First-principles data

According to r²SCAN ΔSCF on r²SCAN+rVV10 geometries, a Cl atom (in Cl3Ti; bonded to Ti, and to Hf of the surface) of the adsorbed product of the step TiCl3* → TiCl2* + Cl* (earlier: TiCl4 dissociates at its bond to Cl) on clean monoclinic HfO$_{2}$($\bar{1}$11) slab (surface concentration Γ = 0.76 nm⁻²) (remark: its lab check passed, but had no case like this; the product may have lower forms) has a Cl 2p3/2 BE (vs. E$_{vac}$ of the adsorbate-free surface, one-point calibration to experiment) of 204.59 eV. At the r²SCAN ΔSCF on r²SCAN+rVV10 geometries level, a Cl atom (bonded to Mo, and to Si of the surface) of intact adsorbed MoO2Cl2 on clean Si(100)-p(2×2) with buckled dimers (surface concentration Γ = 0.85 nm⁻²) (remark: its lab check passed, but had no case like this; at best metastable, as a reacted form is lower) shows a Cl 2p3/2 BE (vs. E$_{vac}$ of the adsorbate-free surface, one-point calibration to experiment) of 204.80 eV. At the PBEsol ΔSCF on r²SCAN+rVV10 geometries level, a Cl atom (in Cl2Ti; bonded to Ti; accepting an H bond from N; one of 2 alike) of the adsorbed product of the step N-TiCl3* + H → N-TiCl2* + HCl (earlier: TiCl4 binds at N-H and loses Cl as HCl) on TiN(111) with NH adsorbed at 100% of the lattice positions that the next N atoms would occupy (surface concentration Γ = 1.08 nm⁻²) (remark: its lab check passed, but had no case like this; an idealized termination; the product may have lower forms) shows an E$_{B}$(Cl 2p3/2) (E$_{F}$ = 0, calibrated to one experimental line) of 198.36 eV. According to r²SCAN ΔSCF on r²SCAN+rVV10 geometries, a Cl atom (bonded to B, and to Al of the surface; one of 2 alike) of intact adsorbed BCl3 on bare amorphous Al2O3 (coverage 0.90 per nm²) (remark: its lab check passed, but had no case like this; one small patch, and a learned potential made the glass; at best metastable, as a reacted form is lower; a bond of the surface opens) has a Cl 2p3/2 BE (vs. E$_{vac}$ of the adsorbate-free surface, one-point calibration to experiment) of 205.53 eV. At the PBEsol ΔSCF on r²SCAN+rVV10 geometries level, a Cl atom (bonded to Ti of the surface) of the adsorbed product of the step TiCl4 → TiCl3* + Cl* on clean rutile TiO$_{2}$(110) (surface concentration Γ = 0.87 nm⁻²) (remark: its lab check passed, but had no case like this; the product may have lower forms) shows a Cl 2p3/2 BE (vs. E$_{vac}$ of the adsorbate-free surface, one-point calibration to experiment) of 203.92 eV. At the r²SCAN ΔSCF on r²SCAN+rVV10 geometries level, a Cl atom (in AlCl; bonded to Al; accepting an H bond from O) of the adsorbed product of the step O-H* + O-AlCl2* → (O)2AlCl* + HCl (earlier: AlCl3 monomer binds at O-H and loses Cl as HCl) on amorphous InGaZnO4 with 6.9 OH per nm² (coverage 0.86 per nm²) (remark: its lab check passed, but had no case like this; one small patch, and a learned potential made the glass; the surface is metastable, as it has a lower form; the product may have lower forms) shows a Cl 2p3/2 BE (vs. E$_{vac}$ of the adsorbate-free surface, one-point calibration to experiment) of 203.39 eV. At the r²SCAN ΔSCF on r²SCAN+rVV10 geometries level, a Cl atom (bonded to 3 Rh of the surface; one of 2 alike) of the adsorbed product of the step TiCl3* → TiCl2* + Cl* (earlier: TiCl4 dissociates at its bond to Cl) on uncovered (111) face of rhodium (surface concentration Γ = 1.01 nm⁻²) (remark: its lab check passed, but had no case like this; the product may have lower forms) shows an E$_{B}$(Cl 2p3/2) (E$_{F}$ = 0, calibrated to one experimental line) of 198.57 eV. According to r²SCAN ΔSCF on r²SCAN+rVV10 geometries, a Cl atom (in Cl3Ti; bonded to Ti) of the adsorbed product of the step TiCl3* → TiCl2* + Cl* (earlier: TiCl4 dissociates at its bond to Cl) on clean monoclinic ZrO$_{2}$($\bar{1}$11) slab (surface concentration Γ = 0.75 nm⁻²) (remark: its lab check passed, but had no case like this; the product may have lower forms) has a Cl 2p3/2 BE (vs. E$_{vac}$ of the adsorbate-free surface, one-point calibration to experiment) of 203.78 eV. According to PBEsol ΔSCF on r²SCAN+rVV10 geometries, a Cl atom (in Cl4Ta; bonded to Ta, and to 2 Ta of the surface; one of 2 alike) of the adsorbed product of the step TaCl5 → TaCl4* + Cl* on uncovered (110) face of tantalum (surface concentration Γ = 0.81 nm⁻²) (remark: its lab check passed, but had no case like this; the product may have lower forms) has an E$_{B}$(Cl 2p3/2) (E$_{F}$ = 0, calibrated to one experimental line) of 199.73 eV. According to HSE06 ΔSCF, an added Cl atom (bonded to 1 Hf at 2.47 Å and 1 Zr at 2.52 Å with an angle of 103°; 0.1 Å into the amorphous SiO2 from the interface) at an O vacancy with added Cl (charge -1; 0.1 Å into the amorphous SiO2 from the interface) in a stack of interface model of orthorhombic Hf$_{0.5}$Zr$_{0.5}$O$_{2}$(100) on a-SiO$_{2}$ (remark: atoms' shifts narrowly missed their lab check; one small model of the interface; the alloy is an ordered stand-in; includes a wider rearrangement of the stack; atoms move off their sites) has a core-level Cl 2p3/2 binding energy (from the valence band maximum of orthorhombic Hf0.5Zr0.5O2, calibrated to one measured line) of 195.29 eV. At the PBEsol ΔSCF on r²SCAN+rVV10 geometries level, a Cl atom (bonded to Al of the surface; accepting an H bond from N) of reacted SiH2Cl2 (split into ClFH2Si (with F from the slab, with no bond to the surface) and Cl (on Al)) on AlN(10-10), with one F on each top Al and one H on each top N (surface concentration Γ = 1.08 nm⁻²) (remark: its lab check passed, but had no case like this; other products may be lower) shows a Cl 2p3/2 BE (vs. E$_{vac}$ of the adsorbate-free surface, one-point calibration to experiment) of 205.19 eV. At the r²SCAN ΔSCF on r²SCAN+rVV10 geometries level, a Cl atom (in Cl5Si2; bonded to Si; one of 5 alike) of the adsorbed product of the step O-H* + Si2Cl6 → O-Si(SiCl3)Cl2* + HCl (SiCl3 = trichlorosilyl) on (2×1)-reconstructed Ge(100) surface with one Ge–OH and one Ge–H per dimer, all Ge–OH on the same side of the row (surface concentration Γ = 0.78 nm⁻²) (remark: its lab check passed, but had no case like this; the product may have lower forms) shows a Cl 2p3/2 BE (vs. E$_{vac}$ of the adsorbate-free surface, one-point calibration to experiment) of 205.31 eV. According to r²SCAN ΔSCF on r²SCAN+rVV10 geometries, a Cl atom (bonded to Cl, and to Ga of the surface) of intact adsorbed Cl2 on clean (110) surface of In$_{0.5}$Ga$_{0.5}$As (surface concentration Γ = 0.69 nm⁻²) (remark: its lab check passed, but had no case like this; the alloy is an ordered stand-in; at best metastable, as a reacted form is lower; less sure, as electrons probably drifted into a level that the hole pulls down) has a Cl 2p3/2 BE (vs. E$_{vac}$ of the adsorbate-free surface, one-point calibration to experiment) of 203.76 eV. According to r²SCAN ΔSCF on r²SCAN+rVV10 geometries, a Cl atom (bonded to W; Cl-W 2.31 Å) of intact adsorbed WCl6 on bare Ir(111) (coverage 0.98 per nm²) (remark: its lab check passed, but had no case like this; at best metastable, as a reacted form is lower) has an E$_{B}$(Cl 2p3/2) (E$_{F}$ = 0, calibrated to one experimental line) of 197.84 eV. At the r²SCAN ΔSCF on r²SCAN+rVV10 geometries level, a Cl atom (in Cl4W; bonded to W, and to Ni of the surface; Cl-W 2.35 Å, Cl-surface Ni 2.43 Å) of reacted WCl5 (split into Cl4W (on Ni and Si) and Cl (on Si)) on clean NiSi(010) slab (Miller indices referred to the Pnma cell with b shortest) (surface concentration Γ = 0.89 nm⁻²) (remark: its lab check passed, but had no case like this; the thin slab distorts; the surface is metastable, as it has a lower form; other products may be lower) shows an E$_{B}$(Cl 2p3/2) (E$_{F}$ = 0, calibrated to one experimental line) of 198.55 eV. According to PBEsol ΔSCF on r²SCAN+rVV10 geometries, a surface Cl atom (bonded to Ge, and to Ga of the adsorbate; 0.2 Å above the adsorbate-free surface's top heavy atom) beside reacted GaMe3 (split into C2H6ClGa (with Cl from the slab, on Cl) and CH3 (on Ge)) on (100)-oriented Si$_{0.5}$Ge$_{0.5}$ in the 2×1 dimer reconstruction with one chemisorbed Cl at every dimer atom (surface concentration Γ = 0.82 nm⁻²) (remark: its lab check passed, but had no case like this; one random arrangement of the alloy; other products may be lower) has a Cl 2p3/2 BE (vs. E$_{vac}$ of the adsorbate-free surface, one-point calibration to experiment) of 204.70 eV. According to r²SCAN ΔSCF on r²SCAN+rVV10 geometries, a Cl atom (bonded to Hf; one of 4 alike) of intact adsorbed HfCl4 on β-Si$_{3}$N$_{4}$(0001):F,NH (6.0 and 6.0 nm⁻²) (surface concentration Γ = 0.67 nm⁻²) (remark: its lab check passed, but had no case like this) has a Cl 2p3/2 BE (vs. E$_{vac}$ of the adsorbate-free surface, one-point calibration to experiment) of 204.71 eV. At the r²SCAN ΔSCF on r²SCAN+rVV10 geometries level, a Cl atom (bonded to Al) of intact adsorbed AlCl3 on hydroxylated wurtzite ZnO(0001), with 5.6 bridging OH per nm² (coverage 0.92 per nm²) (remark: its lab check passed, but had no case like this; the slab has an unscreened polarization field; partly dissociated, with a bond stretched by over 18%; the slab's own field lowers the top's lines by roughly 0.2 eV against the substrate's; at best metastable, as a reacted form is lower; a bond of the surface opens) shows a Cl 2p3/2 BE (vs. E$_{vac}$ of the adsorbate-free surface, one-point calibration to experiment) of 201.77 eV. At the PBEsol ΔSCF on r²SCAN+rVV10 geometries level, a Cl atom (bonded to 3 W of the surface) of the adsorbed product of the step HfCl4 → HfCl3* + Cl* on O(2×1)/W(110) with threefold-hollow adsorption at θ_O = 0.5 (surface concentration Γ = 0.88 nm⁻²) (remark: its lab check passed, but had no case like this; the product may have lower forms) shows an E$_{B}$(Cl 2p3/2) (E$_{F}$ = 0, calibrated to one experimental line) of 199.28 eV. According to RPBE ΔSCF on r²SCAN+rVV10 geometries, a Cl atom (bonded to W, and to 2 Ru of the surface) of intact adsorbed WCl5 on Ru(0001) with one hcp-bound O atom per four top-layer Ru atoms (2×2 periodicity) (surface concentration Γ = 0.99 nm⁻²) (remark: its lab check passed, but had no case like this) has an E$_{B}$(Cl 2p3/2) (E$_{F}$ = 0, calibrated to one experimental line) of 199.02 eV. According to PBEsol ΔSCF on r²SCAN+rVV10 geometries, a Cl atom (bonded to La of the surface; accepting 3 H bonds from O) of reacted Cl2 (split into 2 × Cl (on La)) on hydroxylated hexagonal La2O3(0001), with 10.0 OH per nm² (coverage 0.83 per nm²) (remark: its lab check passed, but had no case like this; one of several forms of this termination; the surface is metastable, as it has a lower form; other products may be lower; a little less sure, as it converged slowly) has a Cl 2p3/2 BE (vs. E$_{vac}$ of the adsorbate-free surface, one-point calibration to experiment) of 201.18 eV. At the PBEsol ΔSCF on r²SCAN+rVV10 geometries level, a Cl atom (bonded to Hf; Cl-Hf 2.40 Å; one of 2 alike) of intact adsorbed HfCl4 on amorphous SiO2 with 2.1 OSiMe3 and 2.1 OH per nm² (coverage 0.69 per nm²) (remark: its lab check passed, but had no case like this; one small patch, and a learned potential made the glass; the surface is metastable, as it has a lower form) shows a Cl 2p3/2 BE (vs. E$_{vac}$ of the adsorbate-free surface, one-point calibration to experiment) of 203.14 eV. According to PBEsol ΔSCF on r²SCAN+rVV10 geometries, a Cl atom (bonded to 3 Nb of the surface) of the adsorbed product of the step MoCl5 → MoCl4* + Cl* on bare Nb(110) (coverage 0.81 per nm²) (remark: its lab check passed, but had no case like this; the product may have lower forms) has an E$_{B}$(Cl 2p3/2) (E$_{F}$ = 0, calibrated to one experimental line) of 199.58 eV. At the PBEsol ΔSCF on r²SCAN+rVV10 geometries level, a Cl atom (in Cl3OW; bonded to W, and to 2 Co of the surface) of reacted WOCl4 (split into Cl3OW (on Co) and Cl (on Co)) on uncovered (0001) face of cobalt (surface concentration Γ = 1.19 nm⁻²) (remark: its lab check passed, but had no case like this; other products may be lower) shows an E$_{B}$(Cl 2p3/2) (E$_{F}$ = 0, calibrated to one experimental line) of 198.96 eV.